First-principles data

[r²SCAN] 2H-MoS2 (space group P63/mmc), Re on Mo's site next to Se on S's site, 2H polytype, at the measured lattice, charge -1: avg. Bader charge (2 S sites, 4.2 Å from defect center) = -0.64 e, Bader effective charge of an individual S atom at a distance of 4.8 Å from the defect center = -0.64 e, Bader effective charge of an individual Mo atom at a distance of 5.3 Å from the defect center = 1.22 e
[r2SCAN on r2SCAN+rVV10 geometries] hydroxylated (1̄11) surface of monoclinic HfO₂ with 2.3 terminal and 2.3 bridging OH groups per nm², S atom (in F3S; bonded to 3 F, and to O of the surface) of reacted SF4 (split into F3S (on O) and F (on Hf)), adsorbate coverage of 0.76 per nm² (remark: other products may be lower): Bader atomic charge q(S) in the electronic ground state = 2.48 e